Compound, System, Theory, Remark, Thermochemical threshold energy at 0 K [eV]
gas-phase ion-pair formation e⁻ + Sc(OH)(OEt)2 → Sc(OEt)2⁺ + OH⁻ + e⁻, -, B2GP-PLYP-D3(BJ)//ωB97X-D3(BJ), not checked against measurements, 9.28
the gas-phase dissociative electron attachment e⁻ + Zr(vinyl)(NMe2)3 → Zr(vinyl)(NMe2)2⁻ + NMe2, -, B2GP-PLYP-D3(BJ)//ωB97X-D3(BJ), not checked against measurements, 3.70
the gas-phase ion-pair formation e⁻ + TaCl4(hfac) → TaCl4⁺ + hfac⁻ + e⁻, hfac: hexafluoroacetylacetonato, B2GP-PLYP-D3(BJ)//ωB97X-D3(BJ), not checked against measurements, 7.44
gas-phase dissociative electron attachment e⁻ + HfCpBr2 → HfCpBr⁻ + Br, -, CCSD(T)//ωB97X-D3(BJ), not checked against measurements, 3.72